Computed values

With DFT-r2SCAN, we obtain for SrLaAu3 (Cmcm, #63) a formation energy of -0.8 eV/atom.
Calculations on the (100) surface of Ag2BeSiS4 (I-4) with DFT-r2SCAN yield a surface energy of 0.6 J/m2.
Calculations on Na3MoO4 (Pmn21, #31) with r²SCAN+U yield a calculated band gap of 1.4 eV.
Calculations on MnIr2 (Cmcm, #63) with DFT-r2SCAN yield a volume of 14 Å³/atom.
Calculations on La3Co (Pnma, #62) with DFT-PBEsol yield a volume of 28 Å³/atom.
Calculations on the (113) surface of FePd6Bi (P4/mmm) with DFT-r2SCAN yield a work function of 4.6 eV.
Calculations on Cu4P3Se4 (P-1, #2) with DFT-r2SCAN yield a volume of 20 Å³/atom.
Calculations on a (210)-oriented surface of LiWRu2 (Fm-3m, #225) with DFT-r2SCAN yield a surface energy of 2.8 J/m2.